Simulation summary

crystal & symmetry & system & theory & remark & electron affinity (EA) [eV] & observed \\
\hline
(10$\bar{1}$0) wurtzite cadmium telluride surface & P6$_3$mc & 4.0 Å film & GGA-PBE & - & 3.66 & CdTe (zinc blende, F-43m): electron affinity = 4.28 eV (300 K) \\
trigonal ordered InSe$_{0.5}$S$_{0.5}$ & P$\bar{3}$m1 & nanosheet, 1 layer & r2SCAN+D4 & doubtful & 4.40 & - \\
(100) rutile-type silica surface & - & 10.6 Å film & GGA-PBEsol & - & 4.08 & SiO2 (amorphous): electron affinity = 0.9 eV (300 K, approximate) \\
monoclinic HfO2 & P21/c & (001) surface, 10.3 Å film & optB88-vdW & - & 3.62 & HfO2 (phase not stated): electron affinity = 2.5 eV \\
wurtzite InP & P63mc & (11-20) surface, 6.3 Å film & GGA-PBE & - & 4.17 & InP (F-43m): electron affinity = 4.35 eV \\
monoclinic zinc tantalate (ZnTa$_2$O$_6$) & C2 & (001)-oriented surface, 5.8 Å film & GGA-PBE & - & 2.11 & - \\
(010) orthorhombic Cd$_2$MnS$_3$ surface & Imm2 & 6.0 Å film & GGA-PBE & - & 4.01 & - \\
(010) orthorhombic GeSc$_2$SeTe$_3$ surface & Imm2 & 5.8 Å film & r²SCAN & - & 4.12 & - \\